With RPBE on rescaled r2SCAN geometries, we obtain for an additional Br atom in a-Ta$_{2}$N (no ZPVE, mean of per-cell values) (remark: not checked against measurements; a cell of the glass isn't fully settled; a most stable site has a host atom moved to another place, and a lower one may have been missed; a site's energy may be too low, if the glass itself settled; a learned potential made the glass) a solution energy at the most stable site (per atom, from Br2 gas) of 0.64 eV.